Simulation summary

crystal  case  method  shortest hydrogen-ruthenium distance [Å]  Bader partial charge on the H solute [e]  expansion normal to the boundary relative to the clean boundary [Å]
H at the (11-24)[1-100] symmetric tilt boundary in hexagonal close-packed Ru  interstitial solute, areal density 3.1 nm⁻²  r2SCAN  1.90  -0.20  0.05